Task: estimate the r²SCAN result for an O atom (bonded to 3 In and 1 Zn; 3.66 Å from the defect) at interstitial H (charge +1; as a hydroxyl; nearest metals Zn at 2.2 Å, Ga at 2.3 Å, In at 2.4 Å, In at 2.6 Å and Zn at 2.7 Å) in InGaZnO<sub>4</sub> with an amorphous structure (remark: such values missed their lab check; a learned potential made the glass; the sign means little, as η is near 1).
Answer: ¹⁷O C_Q -1.75 MHz and EFG asymmetry parameter η 0.91

Q: What does r²SCAN give for an O atom (bonded to 4 In at 2.15 to 2.33 Å) in a-InZnO (In:Zn = 5:1) (defect-free, quenched sample 1) (remark: such values missed their lab check; a learned potential made the glass)?
A: The ¹⁷O C_Q is -2.53 MHz and the EFG asymmetry parameter η is 0.57.

Task: estimate the LAK on r2SCAN geometries result for an O atom (bonded to 1 In and 2 Ga; 2.86 Å from the defect) at an O vacancy (charge 0; the missing O was bonded to 1 In and 3 Ga; nearest metals In at 1.5 Å, Ga at 1.6 Å, Ga at 2.7 Å, Ga at 2.7 Å and Ga at 3.1 Å) in a-InGaO (In:Ga = 1:1) (remark: such values missed their lab check; a learned potential made the glass; includes a lasting rearrangement of the glass; the sign means little, as η is near 1).
Answer: ¹⁷O C_Q 4.78 MHz

Q: What does LAK on r2SCAN geometries give for an O atom (bonded to 2 In and 1 Ga at 1.85 to 2.16 Å) in amorphous In-Ga-Zn-O (In:Ga:Zn = 2:2:1) (defect-free, quenched sample 2) (remark: such values missed their lab check; a learned potential made the glass)?
A: The ¹⁷O C_Q is 4.07 MHz.

Q: What does r²SCAN give for an O atom (bonded to 2 Ga and 1 Zn; 3.79 Å from the defect) at interstitial H (charge -1; as a hydroxyl; nearest metals Ga at 2.4 Å, Zn at 2.4 Å, Ga at 2.7 Å, Ga at 2.8 Å and Ga at 2.8 Å) in a-GaZnO (Ga:Zn = 1:1) (remark: such values missed their lab check; a learned potential made the glass; metals trap two of the electrons, and in HSE06 such forms are almost never as stable as charge +1; includes a lasting rearrangement of the glass)?
A: The ¹⁷O C_Q is 5.45 MHz and the EFG asymmetry parameter η is 0.55.

Q: What does LAK on r2SCAN geometries give for an O atom (bonded to 1 In, 1 Ga and 1 Zn at 1.83 to 2.08 Å) in amorphous In-Ga-Zn-O (In:Ga:Zn = 1:3:2) (defect-free, quenched sample 7) (remark: such values missed their lab check; a learned potential made the glass)?
A: The ¹⁷O C_Q is 4.54 MHz.

Q: What does LAK on r2SCAN geometries give for an O atom (bonded to 2 In and 2 Zn; 2.84 Å from the defect) at an O vacancy holding two H (charge +2; as one H on metal and a hydroxyl; the missing O was bonded to 3 In; nearest metals In at 2.0 Å, In at 2.3 Å, In at 2.6 Å, In at 2.9 Å and In at 3.3 Å) in amorphous In-Ga-Zn-O (In:Ga:Zn = 5:1:6) (remark: such values missed their lab check; a learned potential made the glass)?
A: The ¹⁷O C_Q is -1.57 MHz.

Task: estimate the r²SCAN result for an O atom (bonded to 3 Ga at 1.86 to 1.89 Å) (the highest in coupling of 3 such) in Ga<sub>2</sub>O<sub>3</sub> with an amorphous structure (defect-free, quenched sample 1) (remark: such values missed their lab check; a learned potential made the glass).
Answer: ¹⁷O C_Q 6.84 MHz and EFG asymmetry parameter η 0.21

Q: What does r2SCAN with semicore states give for an O atom (bonded to 2 In and 2 Zn at 1.96 to 2.16 Å) in amorphous In-Ga-Zn oxide (In:Ga:Zn = 5:1:3) (defect-free, quenched sample 2) (remark: such values missed their lab check; a learned potential made the glass)?
A: The ¹⁷O C_Q is 2.49 MHz.

Q: What does r²SCAN give for an O atom (bonded to 1 Ga and 2 Zn; 3.55 Å from the defect) at an O vacancy holding one H (charge +1; as H on metal; the missing O was bonded to 2 Ga and 1 Zn; nearest metals Ga at 1.8 Å, Ga at 2.1 Å, Ga at 3.2 Å, Zn at 3.4 Å and Zn at 3.4 Å) in amorphous In-Ga-Zn-O (In:Ga:Zn = 1:1:2) (remark: such values missed their lab check; a learned potential made the glass; includes a lasting rearrangement of the glass)?
A: The ¹⁷O C_Q is 5.25 MHz and the EFG asymmetry parameter η is 0.48.

Q: What does HSE06 on r2SCAN geometries give for an O atom (bonded to 3 In and 1 Zn; 2.43 Å from the defect) at an O vacancy holding two H (charge +2; as one H on metal and a hydroxyl; the missing O was bonded to 2 In and 2 Zn; nearest metals Zn at 2.0 Å, In at 2.1 Å, In at 2.6 Å, Zn at 3.0 Å and Zn at 3.0 Å) in a-InZnO (In:Zn = 1:2) (remark: such values missed their lab check; a learned potential made the glass)?
A: The ¹⁷O C_Q is 2.96 MHz.

Task: estimate the HSE06 on r2SCAN geometries result for an O atom (bonded to 2 In and 1 Zn; 2.96 Å from the defect) at interstitial H (charge -1; as H on metal; nearest metals In at 1.9 Å, In at 2.0 Å, Zn at 3.1 Å, Zn at 3.3 Å and Zn at 3.5 Å) in amorphous In-Ga-Zn-O (In:Ga:Zn = 2:1:2) (remark: such values missed their lab check; a learned potential made the glass; usually not the lowest form at this charge; includes a lasting rearrangement of the glass).
Answer: ¹⁷O C_Q 5.74 MHz

Task: estimate the r2SCAN with semicore states result for an O atom (bonded to 2 In and 2 Zn at 1.98 to 2.46 Å) in amorphous In-Ga-Zn-O (In:Ga:Zn = 3:1:1) (defect-free, quenched sample 1) (remark: such values missed their lab check; a learned potential made the glass).
Answer: ¹⁷O C_Q -3.10 MHz

Task: estimate the LAK on r2SCAN geometries result for an O atom (bonded to 1 In and 2 Ga; 2.72 Å from the defect) at an O vacancy holding one H (charge -1; as H on metal; the missing O was bonded to 3 In and 1 Zn; nearest metals Ga at 1.6 Å, In at 1.7 Å, In at 2.4 Å, Zn at 3.0 Å and In at 3.6 Å) in amorphous In-Ga-Zn-O (In:Ga:Zn = 2:1:1) (remark: such values missed their lab check; a learned potential made the glass; metals trap two of the electrons, and in HSE06 such forms are almost never as stable as charge +1).
Answer: ¹⁷O C_Q 4.38 MHz

Q: What does HSE06 on r2SCAN geometries give for an O atom (bonded to 1 Ga and 2 Zn; to 2 Ga and 2 Zn without the defect; 1.87 Å from the defect) at interstitial H (charge -1; as a hydroxyl; nearest metals Ga at 2.3 Å, Zn at 2.4 Å, Zn at 2.5 Å, Zn at 2.6 Å and Zn at 2.6 Å) in amorphous In-Ga-Zn-O (In:Ga:Zn = 1:3:6) (remark: such values missed their lab check; a learned potential made the glass; metals trap two of the electrons, and in HSE06 such forms are almost never as stable as charge +1; includes a lasting rearrangement of the glass)?
A: The ¹⁷O C_Q is 4.81 MHz.

Task: estimate the LAK on r2SCAN geometries result for an O atom (bonded to 2 In and 2 Zn; 3.92 Å from the defect) at an O vacancy holding one H (charge -1; as H on metal; the missing O was bonded to 1 In and 3 Zn; nearest metals Zn at 1.5 Å, Zn at 2.0 Å, Zn at 2.1 Å, In at 2.1 Å and In at 3.5 Å) in a-InZnO (In:Zn = 1:3) (remark: such values missed their lab check; a learned potential made the glass; it may ionize in a larger cell; metals trap two of the electrons, and in HSE06 such forms are almost never as stable as charge +1; the sign means little, as η is near 1).
Answer: ¹⁷O C_Q 2.40 MHz

Q: What does HSE06 on r2SCAN geometries give for an O atom (neighbours In at 2.12 Å (which has 5 O), In at 2.18 Å (6 O), In at 2.26 Å (6 O); 2.78 Å from the defect) at interstitial H (charge -1; as H on metal; nearest metals In at 1.9 Å, In at 2.3 Å, In at 2.9 Å, Ga at 3.1 Å and Ga at 3.4 Å) in amorphous In-Ga-Zn-O (In:Ga:Zn = 10:1:1) (remark: such values missed their lab check; a learned potential made the glass; usually not the lowest form at this charge)?
A: The ¹⁷O C_Q is 3.63 MHz and the EFG asymmetry parameter η is 0.58.

Task: estimate the HSE06 on r2SCAN geometries result for an O atom (bonded to 3 In and 1 Ga; to 4 In without the defect; 3.58 Å from the defect) at interstitial H (charge +1; as a hydroxyl; nearest metals Ga at 2.5 Å, Ga at 2.6 Å, In at 2.7 Å, In at 2.8 Å and In at 2.9 Å) in amorphous In-Ga oxide (In:Ga = 2:1) (remark: such values missed their lab check; a learned potential made the glass).
Answer: ¹⁷O C_Q -2.25 MHz

Q: What does HSE06 on r2SCAN geometries give for an O atom (bonded to 3 In; 2.80 Å from the defect) at an O vacancy holding two H (charge +2; as one H on metal and a hydroxyl; the missing O was bonded to 4 In; nearest metals In at 2.1 Å, In at 2.2 Å, In at 2.3 Å, In at 2.7 Å and In at 3.6 Å) in amorphous In-Ga-Zn-O (In:Ga:Zn = 4:1:1) (remark: such values missed their lab check; a learned potential made the glass; includes a lasting rearrangement of the glass)?
A: The ¹⁷O C_Q is 5.75 MHz.

Task: estimate the r²SCAN result for an O atom (bonded to 1 In and 3 Ga; to 1 In and 2 Ga without the defect; 2.92 Å from the defect) at an O vacancy holding one H (charge +1; as H on metal; the missing O was bonded to 2 In and 2 Ga; nearest metals Ga at 1.8 Å, Ga at 2.2 Å, In at 2.3 Å, In at 2.7 Å and Ga at 3.5 Å) in a-InGaO (In:Ga = 1:2) (remark: such values missed their lab check; a learned potential made the glass; includes a lasting rearrangement of the glass; the sign means little, as η is near 1).
Answer: ¹⁷O C_Q -3.21 MHz and EFG asymmetry parameter η 1

Task: estimate the r²SCAN result for an O atom (bonded to 1 In and 3 Zn; 3.57 Å from the defect) at an O vacancy (charge +2; the missing O was bonded to 1 In, 1 Ga and 2 Zn; nearest metals Zn at 2.1 Å, Zn at 2.1 Å, In at 2.4 Å, Ga at 2.6 Å and In at 3.0 Å) in amorphous In-Ga-Zn-O (In:Ga:Zn = 2:1:3) (remark: such values missed their lab check; a learned potential made the glass).
Answer: ¹⁷O C_Q -1.56 MHz and EFG asymmetry parameter η 0.37

Task: estimate the r²SCAN result for an O atom (bonded to 3 In and 1 Zn at 2.10 to 2.28 Å) (the higher in coupling of 2 such) in a-InZnO (In:Zn = 1:1) (defect-free, quenched sample 1) (remark: such values missed their lab check; a learned potential made the glass).
Answer: ¹⁷O C_Q -2.20 MHz and EFG asymmetry parameter η 0.51

Q: What does HSE06 on r2SCAN geometries give for an O atom (bonded to 3 Ga; 3.74 Å from the defect) at interstitial H (charge -1; as a hydroxyl; nearest metals Ga at 2.4 Å, Ga at 2.6 Å, Ga at 2.6 Å, Ga at 2.8 Å and Zn at 2.8 Å) in amorphous Ga-Zn oxide (Ga:Zn = 5:1) (remark: such values missed their lab check; a learned potential made the glass; it may ionize in a larger cell; metals trap two of the electrons, and in HSE06 such forms are almost never as stable as charge +1; includes a lasting rearrangement of the glass)?
A: The ¹⁷O C_Q is 6.50 MHz.

Q: What does r²SCAN give for an O atom (bonded to 1 In, 1 Ga and 2 Zn at 1.86 to 2.28 Å) in amorphous In-Ga-Zn oxide (In:Ga:Zn = 1:1:4) (defect-free, quenched sample 4) (remark: such values missed their lab check; a learned potential made the glass)?
A: The ¹⁷O C_Q is -2.09 MHz and the EFG asymmetry parameter η is 0.64.

Q: What does HSE06 on r2SCAN geometries give for an O atom (bonded to 4 In at 2.13 to 2.38 Å) in amorphous In-Zn oxide (In:Zn = 2:1) (defect-free, quenched sample 2) (remark: such values missed their lab check; a learned potential made the glass)?
A: The ¹⁷O C_Q is 1.89 MHz.

Q: What does HSE06 on r2SCAN geometries give for an O atom (bonded to 2 In and 2 Zn at 1.96 to 2.12 Å) in amorphous In-Ga-Zn-O (In:Ga:Zn = 4:2:3) (defect-free, quenched sample 4) (remark: such values missed their lab check; a learned potential made the glass)?
A: The ¹⁷O C_Q is -1.69 MHz.